## CdSbO2F (space group P21/m), sheet, 1 layer
TASK results
ionization energy: 6.2 eV

## InMgPt4La4 (space group P4/m, No. 83)
SCAN results
near-Fermi-level density of states (DOS, window half-width ≈ 0.4 eV): 0.633 states/eV per atom

## Ag4K4Rb4As3P (space group Cm, No. 8)
PBEsol results
electron band mass: 0.40 m_e

## Al8Fe4Lu (space group I4/mmm, No. 139), neutral interstitial C atom (C_i), 26-atom simulation cell
optB88-vdW results
near-Fermi-level density of states (DOS, window half-width ≈ 0.4 eV): 0.547 states/eV per atom
near-EF spin polarization: -20.57 %
net μ_spin per cell: 8.252 μB
maximum local spin moment: 1.316 μB

## Ge2SnCl8 (space group C2/m)
r2SCAN+rVV10 results
calculated energy band gap: 2.2 eV

## Mg20NiRh15Bi4 (space group I4mm)
PBEsol results
near-Fermi-level density of states (DOS, window half-width ≈ 0.4 eV): 0.543 states/eV per atom

## AlCuBaSi2 (space group I-4m2, No. 119)
PET-MAD-S 1.6 (machine-learned potential) results
formation energy: -0.3 eV atom⁻¹

## (100) GaNi2Ge2 surface (space group Pmmn, No. 59), 8.0 Å thick layer
HISS+SOC results
calculated energy band gap: 0.0 eV